Q: What does BEEF-vdW give for the (0 1 0) Sc6Ge2PTe3 surface (C2/m) (film thickness 11.8 Å) (remark: doubtful: it includes the strain energy of another functional's geometry)?
A: The surface formation energy is 1.14 J/m2.